Simulation summary

## ScMgIr2 (P4/mmm)
r2SCAN meta-GGA results
formation energy: -0.77 eV per atom

## Ba2SrCaSb2O (Immm)
r2SCAN+rVV10 results
dE_g/dP: -57.9 meV/GPa
calculated slope of E_g versus the natural logarithm of volume: 2.56 eV
calculated direct-gap volume deformation potential a_V: 2.56 eV
incompressibility K: 44.1 GPa

## La2Ni4In3 (Cmce)
r2SCAN meta-GGA results
average Bader charge of La: 1.29 e
average Bader charge of Ni: -0.59 e
average Bader charge of In: -0.07 e

## Co2PdPt3 (P4/mmm)
r2SCAN meta-GGA results
resistivity × MFP, worst axis: 13.6 ×10⁻¹⁶ Ω m²
transport spin polarisation: 28 %

## CaMgMnF6 (P-31c)
r2SCAN+U results
average Bader charge of Ca: 1.68 e
average Bader charge of Mg: 1.79 e
average Bader charge of Mn: 1.67 e
average Bader charge of F: -0.86 e

## ZrTi2 (Cmcm)
r2SCAN meta-GGA results
average Bader charge of Zr: -0.02 e
average Bader charge of Ti: 0.01 e

## Mg2Rh5GaB2 (P4/mbm)
r2SCAN meta-GGA results
CIELAB lightness L*: 74
color coordinate a*: 0.00
yellowness (b*): 2
chroma in the CIE L*a*b* colour space: 2

## KAgNpS3 (Cmcm)
r2SCAN meta-GGA results
a-axis hole mass m_h,a: 2.0 m₀
hole eff. mass (c direction): 2.3 m₀
m_h* (∥ b): 14 m₀